Task: estimate the DFT (r2SCAN) result for H interstitial in low-density amorphous InGaZnO₄ (5.53 g/cm³) (averaged over sites) (remark: a learned potential made the glass; not checked against measurements; in r2SCAN it would probably ionise first at some sites).
Answer: lowest saddle-point energy relative to the initial site for one H hop between metals, q = -1 0.89 eV